DFT results

The recoil ejection of F from the surface of hydroxylated monoclinic HfO2(001), with 7.6 bridging OH per nm², then modified (OH replaced by F: 0.9 per nm²) (F atom 0.60 Å below the topmost atom, with 2 F-Hf bonds to the surface, recoil along the outward surface normal, 1.06 nm² cell, 0 K) was studied in DFT (r2SCAN) (remark: not checked against measurements), where its frozen-atom removal energy (to take neutral F far away with every atom frozen) equals 7.32 eV.